r²SCAN predicts that a Zn atom (bonded to 4 O; 3.78 Å from the defect) at an O vacancy holding one H (charge -1; as H on metal; the missing O was bonded to 1 In and 2 Ga; nearest metals Ga at 1.6 Å, In at 2.1 Å, Ga at 2.5 Å, Zn at 3.4 Å and In at 3.5 Å) in low-density amorphous structure of InGaZnO4 at 5.53 grams per cubic centimetre (remark: not checked against measurements; a learned potential made the glass; metals trap two of the electrons, and in HSE06 such forms are almost never as stable as charge +1; includes a lasting rearrangement of the glass; without the cell's charged background, about 0.2 eV higher per unit of positive charge; with the core hole its sign may differ) has an initial-state Zn 1s binding-energy shift (relative to its element's mean in the defect-free film) of -0.21 eV and an initial-state Zn 1s binding-energy shift (relative to the same atom without the defect) of -0.51 eV.
transition-state theory on HSE06-D3(BJ)//r²SCAN+rVV10 predicts that the reaction Ru(tmm)(CO)3 → Ru(tmm)(CO)2* + CO (Ru(tmm)(CO)3 = tricarbonyl(trimethylenemethane)ruthenium) at a full inhibitor layer of butanethiol (bound by BuSH + OH* → C4H9S* + H2O; 3.3 per nm²) on amorphous HfO2 with 6.7 OH/nm² (1.19 nm² slab cell, gas phase at 10 Pa) (remark: not checked against measurements; a structure isn't fully relaxed; from a constrained structure, not a true saddle; one patch of a glass that a learned potential made; the final products' energy is unknown; with estimated vibrations) has a log10 of the net rate per site in s⁻¹, ignoring competing reactions (150 °C) of -40.6, a log10 of the net rate per site in s⁻¹, ignoring competing reactions (250 °C) of -32.9 and a log10 of the net rate per site in s⁻¹, ignoring competing reactions (350 °C) of -27.7.
PBE0-D3(BJ)//ωB97X-D3(BJ) gives the dissociative (e,2e) reaction of gas-phase YOBr leading to neutral YBr and the O⁺ ion (remark: not checked against measurements) a thermochemical threshold energy at 0 K of 20.59 eV.
PBEsol on HSE06 geometries predicts that P on Si's site next to a vacancy of N in β-Si3N4 in P63/m (charge -3, spin 1/2, on the N site with 3 Si at a mean 1.74 Å, about Cs symmetry, nucleus: Si with 4 N at 1.62 to 1.77 Å, 3.41 Å from the atom with the most spin) (remark: its atoms moved far from the named sites; the isotropic part lacks core polarization) has an isotropic ²⁹Si hyperfine coupling a of 7.11 MHz and an axial ²⁹Si hyperfine coupling b (A∥ = a + 2b) of -0.38 MHz.